At the PBE level, O6PbSrTiZr in Pm shows a lattice constant a of 4.255 Å, a lattice constant b of 4.056 Å, a lattice constant c of 8.073 Å, a density of 6.316 g/cm³, a mean distance to the nearest neighbour of 2.062 Å and a β of the conventional cell of 90.03 °.

At the PBEsol level, NiPdSi2 in Pmn21 (+2.4% uniaxial strain along [010]) shows a density of states within about 0.2 eV of the Fermi level of 0.273 states/eV per atom, an energy relative to the unstrained cell of 3.627 meV/atom and a uniaxial stress, positive in tension of 2.690 GPa.

At the Stillinger-Weber (force field) level, Cd5HgS3Se3 in Cm (+3% biaxial strain in the (001) plane, other dimensions held) shows an energy relative to the unstrained cell of 19.20 meV/atom and a mean in-plane stress, positive in tension of 3.693 GPa.

At the SevenNet-l3i5+D3(BJ) (machine-learned potential) level, GeLi8O6 in R-3 shows a lowest optical phonon at the zone centre (negative if imaginary) of 214.8 cm⁻¹.